Calculated properties

r2SCAN+SOC run on Sc2Zr2N3 in C2/m, (001)-oriented surface, 16.3 Å film finished: density of electronic states g(E) within roughly 0.2 eV on either side of the Fermi level = 0.481 states/eV per atom
HSE06 run on Zr2TiIr2In3 in Amm2, (010)-oriented surface, 6.4 Å film finished: density of electronic states g(E) within roughly 0.2 eV on either side of the Fermi level = 0.706 states/eV per atom
PBEsol run on MnFe3 in P4/mmm, (110)-oriented surface, 5.9 Å film (remark: doubtful) finished: net spin moment = 1.4 Bohr magnetons per atom
HISS run on Ca6Al2O in C2/m, N dopant on an O site, 1 in 4 finished: density of electronic states g(E) within roughly 0.4 eV on either side of the Fermi level = 0.548 states/eV per atom
HSE12s+SOC run on ScTeSe4 in C2/m, atomically thin sheet, 1 layer finished: computed band gap = 0.0 eV
PBEsol+DMFT run on L12 Fe3Ge, Ir dopant on a Fe site, 1 in 24 finished: max. long-lived d moment (PM state) = 1.905 μB, largest instantaneous d-electron local moment = 2.385 μB
MACE-MPA-0 (machine-learned potential) run on ordered TiTa1.5Nb0.5Mo5 in Pmmm finished: formation energy per atom = -0.1 eV per atom
HSE06 run on TlGaSe2 in I4/mcm, (100)-oriented surface, 11.9 Å film finished: computed minimum direct band gap = 1.304 eV
r²SCAN run on BaVS3 in C2221, (110) surface, 11.4 Å film finished: electron affinity (EA) = 3.3 eV
PBEsol run on Ti5MnIr6 in P2/m, (001)-oriented surface, 6.6 Å film (remark: not the ground state) finished: work function Φ = 4.6 eV
PBEsol+DMFT run on FeCoNi3 in I4mm, (100)-oriented surface, 3.7 Å film finished: max. long-lived d moment (PM state) = 2.625 μB, largest instantaneous d-electron local moment = 2.824 μB
HSE06 run on KRuPb2O6 in P2_1/c finished: net spin moment = 0.1 Bohr magnetons per atom
PBEsol run on In3PAs2 in Pm finished: Hill shear modulus = 27.67 GPa, E_Hill = 71.75 GPa, Poisson's ratio νH in the Hill approximation = 0.297, empirically predicted hardness HV = 4.178 GPa
HSE06 run on pyrite-type SnO2, Be dopant on a Sn site, 1 in 16 (remark: doubtful) finished: computed largest energy gap near the Fermi level = 1.737 eV [experimental value: undoped SnO2 (phase not stated): band gap 3.6 eV (bulk, approximate)]
WC run on TiCuAl4 in I4/mmm finished: density of electronic states g(E) within roughly 0.4 eV on either side of the Fermi level = 0.810 states/eV per atom
r²SCAN run on V2Pd in P4/nmm finished: density of electronic states g(E) within roughly 0.4 eV on either side of the Fermi level = 0.903 states/eV per atom
HSE06 run on Cd3Se2Te in Cc finished: average volume per atom = 31 Å³/atom
PBEsol run on MoPt9Cu2 in P4/mmm, neutral Pt vacancy (site 1 of 4), 48-atom cell, from the pure elements finished: E_f = 1.6 eV
PET-OMat-S (machine-learned potential) run on V2Zn3HgGa2 in Fmmm finished: polycrystalline transverse sound velocity = 2.422 km s⁻¹, Debye characteristic temperature from elastic data = 323.9 K
PBEsol run on RuCoNiAl, (100) slab, about 7 Å thick, with Pt for the outermost Al finished: average distance from each atom to its closest neighbor = 2.483 Å, thickness excluding van der Waals radii = 5.537 Å, nearest-neighbour distance from a substitution site to the rest of the slab = 2.554 Å
r²SCAN run on SrPtH4 in Immm, neutral H vacancy, 36-atom cell, from the pure elements finished: E_f = 1.4 eV
HSE06 run on lithium azide (LiN3) in C2/m, (010)-oriented surface, 9.9 Å film finished: computed band gap = 5.3 eV
optPBE-vdW run on CaF2-type NiSi2, (311)-oriented surface, 9.8 Å film (remark: doubtful: it includes the strain energy of another functional's geometry) finished: surface energy = 1.2 J m-2
r²SCAN run on NbFeSe2 in P2_1/c, atomically thin sheet, 1 layer finished: net spin moment = 0.5 Bohr magnetons per atom